DFT results

Formula & Space group & Case & Method & Remark & Ordinary Hall coefficient R$_{0}$ at 295 K in a weak field parallel to a (negative for electron-like carriers) [×10⁻¹⁰ m³/C] & Ordinary Hall coefficient R$_{0}$ in the low-field limit (T = 295 K, H ∥ c, negative for electrons) [×10⁻¹⁰ m³/C] & Orientation-averaged normal Hall coefficient at 295 K (low field, negative for n-type conduction) [×10⁻¹⁰ m³/C] \\
\hline
Zr2NiAs2 & P63/mmc & r2SCAN structure & r2SCAN + Boltzmann transport with a constant mean free path & this method missed its lab check & -25.7 & -28.1 & -26.5 \\